Simulation summary

Calculations on LaSc2Zn [P4/mmm] with DFT-r2SCAN yield a lattice constant a of 3.377 Å, a lattice constant c of 8.681 Å, a density of 4.934 g/cm³ and a mean distance to the nearest neighbour of 3.011 Å.